{"formula": "YIrB4", "sg": "I4/mmm", "xc": "r2SCAN", "Bader partial charge averaged over Y sites [e]": 1.93, "Bader partial charge averaged over Ir sites [e]": -0.71, "Bader partial charge averaged over B sites [e]": -0.31}
{"formula": "KPt(PO4)2", "sg": "P-3", "xc": "r2SCAN", "Bader volume averaged over K sites [Å^3]": 21.4, "Bader volume averaged over Pt sites [Å^3]": 11.4, "Bader volume averaged over P sites [Å^3]": 2.9, "Bader volume averaged over O sites [Å^3]": 15.2}
{"formula": "CaScFe2Si2C", "sg": "#8", "xc": "r2SCAN", "Bader partial charge averaged over Ca sites [e]": 1.36, "Bader partial charge averaged over Sc sites [e]": 1.65, "Bader partial charge averaged over Fe sites [e]": -0.22, "Bader partial charge averaged over Si sites [e]": -0.59, "Bader partial charge averaged over C sites [e]": -1.39}
{"formula": "H2ICl2", "sg": "#15", "xc": "r2SCAN+rVV10", "spectral reflectance R(λ) at 450 nm [%]": 10, "spectral reflectance R(λ) at 550 nm [%]": 6, "spectral reflectance R(λ) at 633 nm [%]": 10, "spectral reflectance R(λ) at 650 nm [%]": 19}